{"formula": "Cs2RbTlCl4", "sg": "#139", "xc": "PET-OMat-S+D3(BJ) (machine-learned potential)", "remark": "doubtful: the cell and its end members may not have kept one structure", "alloy formation enthalpy from the I4/mmm parent compounds Rb3TlCl4 and Cs3TlCl4 [meV/atom]": 11.05}